Calculated properties

[r²SCAN] Mg2CdS2Se [Cmc21], Au substituting for Mg, 1 in 12: substitution energy = 4.35 eV
[r²SCAN] tetragonal Ga4AlAs5 [I-4], Pb_Al center, 1 in 4 (remark: doubtful): substitution energy = 2.21 eV
[rVV10] monoclinic Ge8SSe5Te2 [Pm], Bi_Te center (site 2 of 2), 1 in 4: substitution energy = 1.34 eV
[HSE] rhombohedral CrMn3S6 [R-3], Pb_Mn center (site 2 of 2), 1 in 9: substitution energy = 2.00 eV
[GGA-PBEsol] tetragonal Zr2Ti3VC6 [P4/mmm], Ta_Zr center, 1 in 8: substitution energy = -0.49 eV
[HSE] cubic Pd5Cu5B2 [F-43m], Ga_B center, 1 in 4 (remark: doubtful: it includes the strain energy of another functional's geometry): substitution energy = -0.32 eV
[GGA-PBEsol] monoclinic Al7N4P3 [Cm], O_P center (site 3 of 3), 1 in 6: substitution energy = -3.43 eV
[SCAN] zinc-blende InSb [F-43m], Ti substituting for In, 1 in 16 (remark: doubtful: it includes the strain energy of another functional's geometry): substitution energy = 0.80 eV